Calculated properties

Q: What does BEEF-vdW give for TiNbCo2Cu2 (space group P-3m1, No. 164)?
A: The formation energy is 0.0 eV/atom.

Task: estimate the DFT (PBEsol) result for NaCuMnTeSe (space group P3m1) (3 + 3 superlattice).
Answer: formation energy -0.4 eV/atom

In the lab, SnS (Pnma) shows a formation enthalpy of -100 kJ/mol (298 K).
Q: What does DFT-LDA give for α-SnS (space group Pnma, No. 62) (remark: doubtful: it includes the strain energy of another functional's geometry)?
A: The formation energy is -0.6 eV/atom.

Q: What does optB88-vdW give for BaSrAu3Al4As (space group Pmm2, No. 25) (SL with (m, n) = (1, 1)) (remark: doubtful: it includes the strain energy of another functional's geometry)?
A: The formation energy is -0.7 eV/atom.

Q: What does r2SCAN+D3(BJ) give for Sr2Pd2Ga (space group Fdd2, No. 43) (remark: doubtful: it includes the strain energy of another functional's geometry)?
A: The formation energy is -0.7 eV/atom.

Task: estimate the MS1 result for Ag2SnAsSe2S2 (space group P1, No. 1) (SL with (m, n) = (2, 2)) (remark: doubtful: it includes the strain energy of another functional's geometry).
Answer: formation energy -0.1 eV/atom

Q: What does DFT-LDA give for Y3PSb2 (space group I4/mmm) (remark: doubtful: it includes the strain energy of another functional's geometry)?
A: The formation energy is -1.3 eV/atom.

Task: estimate the rev-vdW-DF2 result for HfI2Cl (space group Ama2).
Answer: formation energy -1.4 eV/atom